First-principles data

formula	space group	functional	result
melilite-type Pr<sub>2</sub>Be<sub>2</sub>GeO<sub>7</sub>	-	DFT (r2SCAN)	largest Pockels coefficient 0.19 pm/V; largest n3r 1.38 pm/V; largest n3r over the permittivity along the field 0.14 pm/V
TiFeRuSi	F-43m	DFT (r2SCAN)	largest Pockels coefficient 0.58 pm/V; largest n3r 77.3 pm/V; largest n3r over the permittivity along the field 1.50 pm/V; refractive index 5.113